Simulation summary

monoclinic Zn4Cd2S2TeSe3 (C2) was studied in DFT (r2SCAN), where its static dielectric constant equals 9.8.
CdSn3O4 (Amm2) (+1% biaxial strain in the (001) plane) was studied in vdW-DF2, where its calculated lowest direct band-gap energy E_dir equals 1.243 eV.
monoclinic Zn4BeMgSe2Te4 (Cm) was studied in AM05, where its hole conductivity effective mass (directional harmonic mean) equals 0.283 m₀ and its energy relative to the composition-weighted average of BeZn2SeTe2 and MgZn2SeTe2 in their Imm2 forms equals 3.527 meV atom⁻¹.
chalcopyrite ZnSiSb2 (-0.5% biaxial strain in the (100) plane) was studied in SevenNet-0+D3(BJ) (machine-learned potential), where its average volume per atom equals 27.1 Å³/atom.